Task: estimate the transition-state theory on rev-vdW-DF2//r2SCAN+rVV10 result for the reaction Hf(MeCp)2Me(OMe) → C14H19HfO* + H* (by C-H scission; Hf(MeCp)2Me(OMe) = methoxo(methyl)bis(methylcyclopentadienyl)hafnium) at a full inhibitor layer of trimethoxy(propyl)silane (bound by Si(nPr)(OMe)3 → SiC6H15O3* + ½ H2; 1.9 per nm²) on clean Ru(0001) surface (cell footprint 1.57 nm², gas pressure set to 10 Pa) (remark: not checked against measurements; a product has no bond to the surface, and might desorb; assumes that the H is carried off; with estimated vibrations).
Answer: base-10 logarithm of the per-site net rate in s⁻¹ at 150 °C, assuming no competing reactions -21.4, base-10 logarithm of the per-site net rate in s⁻¹ at 250 °C, assuming no competing reactions -18.2 and base-10 logarithm of the per-site net rate in s⁻¹ at 350 °C, assuming no competing reactions -16.0

Task: estimate the transition-state theory on r2SCAN+rVV10 result for the reaction [C4H9S]* + Ru(PhEt)(Et-chd) → [C4H9S]Ru(PhEt)* + Et-chd (Ru(PhEt)(Et-chd) = (1-ethyl-1,4-cyclohexadiene)(ethylbenzene)ruthenium) at a full inhibitor layer of butanethiol (bound by BuSH → C4H9S* + ½ H2; 5.6 per nm²) on bare TiN(100) slab (cell footprint 1.78 nm², gas pressure set to 10 Pa) (remark: not checked against measurements; from a constrained structure, not a true saddle; its electronic state is in doubt; the final products' energy is unknown; the reference layer relaxed to a lower form; with estimated vibrations).
Answer: base-10 logarithm of the per-site net rate in s⁻¹ at 150 °C, assuming no competing reactions -72.6, base-10 logarithm of the per-site net rate in s⁻¹ at 250 °C, assuming no competing reactions -59.0 and base-10 logarithm of the per-site net rate in s⁻¹ at 350 °C, assuming no competing reactions -49.7

Q: What does transition-state theory on HSE06-D3(BJ)//r2SCAN+rVV10 give for the reaction O-H* + HfCp(NMe2)3 → O-Hf(C5H5)(NMe2)2* + HNMe2 (HfCp(NMe2)3 = (cyclopentadienyl)tris(dimethylamido)hafnium) at a full inhibitor layer of isopropanol (bound by iPrOH + OH* → C3H7O* + H2O; 5.0 per nm²) on amorphous HfO2 with 6.7×10¹⁴ OH/cm² (cell footprint 1.19 nm², gas pressure set to 10 Pa) (remark: not checked against measurements; a surface atom is drawn up, over an unknown barrier; from a constrained structure, not a true saddle; one patch of a glass that a learned potential made; the final products' energy is unknown; with estimated vibrations)?
A: The base-10 logarithm of the per-site net rate in s⁻¹ at 150 °C, assuming no competing reactions is -76.8, the base-10 logarithm of the per-site net rate in s⁻¹ at 250 °C, assuming no competing reactions is -63.5 and the base-10 logarithm of the per-site net rate in s⁻¹ at 350 °C, assuming no competing reactions is -54.5.

Q: What does transition-state theory on optB88-vdW//r2SCAN+rVV10 give for the reaction C3H9Si* + H2O → C3H10Si + OH* at a full inhibitor layer of chlorotrimethylsilane (bound by SiMe3Cl → SiC3H9* + Cl*; 2.0 per nm²) on clean W(110) surface (cell footprint 1.48 nm², gas pressure set to 10 Pa) (remark: r2SCAN+rVV10 missed its lab check on layers' densities and losses; includes a rearrangement of the surface; the adsorbed product is no minimum; the products lie above the transition state)?
A: The base-10 logarithm of the per-site net rate in s⁻¹ at 150 °C, assuming no competing reactions is -3.1, the base-10 logarithm of the per-site net rate in s⁻¹ at 250 °C, assuming no competing reactions is 1.1, the base-10 logarithm of the per-site net rate in s⁻¹ at 350 °C, assuming no competing reactions is 2.7 and the base-10 logarithm of the per-site net rate in s⁻¹ at 450 °C, assuming no competing reactions is 2.6.

Q: What does transition-state theory on rev-vdW-DF2//r2SCAN+rVV10 give for the reaction [C4H9O3P]H* + Hf(MeCp)2Me(OMe) → [C4H9O3P]Hf(MeCp)2(OMe)* + CH4 (Hf(MeCp)2Me(OMe) = methoxo(methyl)bis(methylcyclopentadienyl)hafnium) at a full inhibitor layer of butylphosphonic acid (bound by BuPO3H2 + OH* → PC4H10O3* + H2O; 3.4 per nm²) on amorphous SiO2 with 4.1×10¹⁴ OH/cm² (cell footprint 1.45 nm², gas pressure set to 10 Pa) (remark: not checked against measurements; a spectator ligand has slipped on or left its metal; from a constrained structure, not a true saddle; one patch of a glass that a learned potential made; the separated products may be too high; the slab has a lower form; the top may be a constrained point on the way into the layer; with estimated vibrations)?
A: The base-10 logarithm of the per-site net rate in s⁻¹ at 150 °C, assuming no competing reactions is -12.8, the base-10 logarithm of the per-site net rate in s⁻¹ at 250 °C, assuming no competing reactions is -11.1 and the base-10 logarithm of the per-site net rate in s⁻¹ at 350 °C, assuming no competing reactions is -9.9.

Task: estimate the transition-state theory on rev-vdW-DF2//r2SCAN+rVV10 result for the reaction [C6H4N3]* + Hf(NMe2)4 → NMe2* + [C6H4N3]Hf(NMe2)3* (Hf(NMe2)4 = tetrakis(dimethylamido)hafnium) at a full inhibitor layer of benzotriazole (bound by benzotriazole → C6H4N3* + ½ H2; 4.7 per nm²) on clean Cu(111) surface (cell footprint 1.48 nm², gas pressure set to 10 Pa) (remark: not checked against measurements; a structure isn't fully relaxed; from a constrained structure, not a true saddle; the final products' energy is unknown; with estimated vibrations).
Answer: base-10 logarithm of the per-site net rate in s⁻¹ at 150 °C, assuming no competing reactions -65.4, base-10 logarithm of the per-site net rate in s⁻¹ at 250 °C, assuming no competing reactions -54.0 and base-10 logarithm of the per-site net rate in s⁻¹ at 350 °C, assuming no competing reactions -46.1

Task: estimate the transition-state theory on ωB97M-V//r2SCAN+rVV10 result for the reaction Si(nPr)(OMe)3 → Si(nPr)(OMe)2* + OMe* (opening one of the surface's Si-Si bonds; Si(nPr)(OMe)3 = trimethoxy(propyl)silane) on Si(100)-(2×1):H with one H per dimer atom (cell footprint 1.18 nm², gas pressure set to 10 Pa) (remark: r2SCAN+rVV10 missed its lab check on sticking probabilities; the product can fall back, so it assumes a further step that takes 1 s; with estimated vibrations).
Answer: base-10 logarithm of the per-site net rate in s⁻¹ at 150 °C, assuming no competing reactions -18.1, base-10 logarithm of the per-site net rate in s⁻¹ at 250 °C, assuming no competing reactions -17.2, base-10 logarithm of the per-site net rate in s⁻¹ at 350 °C, assuming no competing reactions -17.2 and base-10 logarithm of the per-site net rate in s⁻¹ at 450 °C, assuming no competing reactions -17.2

Q: What does transition-state theory on r2SCAN+rVV10 give for the reaction Ru(tmm)(CO)3 → Ru(tmm)(CO)2* + CO (Ru(tmm)(CO)3 = tricarbonyl(trimethylenemethane)ruthenium) at a full inhibitor layer of acetic acid (bound by AcOH + OH* → C2H3O2* + H2O; 5.6 per nm²), less one molecule per cell, on Cu2O(100) with 5.6 bridging OH per nm² (a model of copper's native oxide) (1.43 nm² cell, gas at 10 Pa) (remark: not checked against measurements; with estimated vibrations)?
A: The base-10 logarithm of the per-site net rate in s⁻¹ at 150 °C, assuming no competing reactions is -19.6, the base-10 logarithm of the per-site net rate in s⁻¹ at 250 °C, assuming no competing reactions is -16.1 and the base-10 logarithm of the per-site net rate in s⁻¹ at 350 °C, assuming no competing reactions is -13.7.

Task: estimate the transition-state theory on r2SCAN+rVV10 result for the reaction O-H* + Mo(MeCp)(CO)2(NO) → O-Mo(CO)2(NO)* + MeCpH (Mo(MeCp)(CO)2(NO) = dicarbonyl(methylcyclopentadienyl)(nitrosyl)molybdenum) on amorphous Al2O3 with 7.2×10¹⁴ OH/cm² (cell footprint 1.11 nm², gas pressure set to 10 Pa) (remark: this method missed its lab check on sticking probabilities; a higher saddle may lie on the way; crowded by its periodic images; one patch of a glass that a learned potential made; the slab has a lower form; with estimated vibrations).
Answer: base-10 logarithm of the per-site net rate in s⁻¹ at 150 °C, assuming no competing reactions -6.5, base-10 logarithm of the per-site net rate in s⁻¹ at 250 °C, assuming no competing reactions -4.8, base-10 logarithm of the per-site net rate in s⁻¹ at 350 °C, assuming no competing reactions -3.8 and base-10 logarithm of the per-site net rate in s⁻¹ at 450 °C, assuming no competing reactions -3.4

Q: What does transition-state theory on optB88-vdW//r2SCAN+rVV10 give for the reaction O-H* + Ru(EtCp)2 → O-Ru(EtCp)* + EtCpH (Ru(EtCp)2 = bis(ethylcyclopentadienyl)ruthenium) at a full inhibitor layer of butylphosphonic acid (bound by BuPO3H2 + OH* → PC4H10O3* + H2O; 1.4 per nm²), less one molecule per cell, on OH-terminated a-WO3 (4.1 OH/nm²) as a model for tungsten native oxide (cell footprint 1.46 nm², gas pressure set to 10 Pa) (remark: not checked against measurements; from a constrained structure, not a true saddle; one patch of a glass that a learned potential made; the separated products may be too high; with estimated vibrations)?
A: The base-10 logarithm of the per-site net rate in s⁻¹ at 150 °C, assuming no competing reactions is -2.7, the base-10 logarithm of the per-site net rate in s⁻¹ at 250 °C, assuming no competing reactions is 1.4 and the base-10 logarithm of the per-site net rate in s⁻¹ at 350 °C, assuming no competing reactions is 2.3.

Task: estimate the transition-state theory on ωB97M-V//r2SCAN+rVV10 result for the reaction O-H* + HfCp(NMe2)3 → O-Hf(C5H5)(NMe2)2* + HNMe2 (HfCp(NMe2)3 = (cyclopentadienyl)tris(dimethylamido)hafnium) on β-phase Si3N4(0001) covered by 6.0 OH and 6.0 NH per nm² (cell footprint 1.50 nm², gas pressure set to 10 Pa) (remark: r2SCAN+rVV10 missed its lab check on sticking probabilities; an upper limit; no saddle was found; the slab has a lower form).
Answer: base-10 logarithm of the per-site net rate in s⁻¹ at 150 °C, assuming no competing reactions 4.1, base-10 logarithm of the per-site net rate in s⁻¹ at 250 °C, assuming no competing reactions 4.1, base-10 logarithm of the per-site net rate in s⁻¹ at 350 °C, assuming no competing reactions 4.0 and base-10 logarithm of the per-site net rate in s⁻¹ at 450 °C, assuming no competing reactions 4.0

Task: estimate the transition-state theory on r2SCAN+rVV10 result for the reaction Mo(PhEt)2 → C16H19Mo* + H* (by C-H scission; Mo(PhEt)2 = bis(ethylbenzene)molybdenum) at a full inhibitor layer of aniline (bound by aniline → C6H6N* + ½ H2; 2.6 per nm²) on clean Mo(110) surface (cell footprint 1.54 nm², gas pressure set to 10 Pa) (remark: not checked against measurements; a by-product's leaving isn't counted; a spectator ligand has slipped on or left its metal; a structure isn't fully relaxed; an unconfirmed saddle; other bonds change too; the inhibitors move aside, over an unknown barrier; with estimated vibrations).
Answer: base-10 logarithm of the per-site net rate in s⁻¹ at 150 °C, assuming no competing reactions -21.2, base-10 logarithm of the per-site net rate in s⁻¹ at 250 °C, assuming no competing reactions -17.6 and base-10 logarithm of the per-site net rate in s⁻¹ at 350 °C, assuming no competing reactions -15.1

Task: estimate the transition-state theory on optB88-vdW//r2SCAN+rVV10 result for the reaction [C4H9S]* + MoCl5 → Cl* + [C4H9S]MoCl4 at a full inhibitor layer of butanethiol (bound by BuSH + OH* → C4H9S* + H2O; 3.0 per nm²), less one molecule per cell, on m-ZrO2(-111) hydroxylated with 4.5 bridging OH nm⁻² (cell footprint 1.33 nm², gas pressure set to 10 Pa) (remark: not checked against measurements; in the adsorbed product the ligand only bridges to the surface; no saddle was found; the products lie above the transition state; with estimated vibrations).
Answer: base-10 logarithm of the per-site net rate in s⁻¹ at 250 °C, assuming no competing reactions 0.2, base-10 logarithm of the per-site net rate in s⁻¹ at 400 °C, assuming no competing reactions 4.0 and base-10 logarithm of the per-site net rate in s⁻¹ at 550 °C, assuming no competing reactions 4.0

Task: estimate the transition-state theory on rev-vdW-DF2//r2SCAN+rVV10 result for the reaction Ru(tmm)(CO)3 → C7H5O3Ru* + H* (by C-H scission; Ru(tmm)(CO)3 = tricarbonyl(trimethylenemethane)ruthenium) at a full inhibitor layer of 3-hexyne (bound by hexyne → C6H9* + ½ H2; 3.4 per nm²), less one molecule per cell, on clean Co(0001) surface (cell footprint 1.47 nm², gas pressure set to 10 Pa) (remark: not checked against measurements; an unconfirmed saddle; assumes that the H is carried off; the reference layer relaxed to a lower form; with estimated vibrations).
Answer: base-10 logarithm of the per-site net rate in s⁻¹ at 150 °C, assuming no competing reactions -1.5, base-10 logarithm of the per-site net rate in s⁻¹ at 250 °C, assuming no competing reactions -1.5 and base-10 logarithm of the per-site net rate in s⁻¹ at 350 °C, assuming no competing reactions -1.5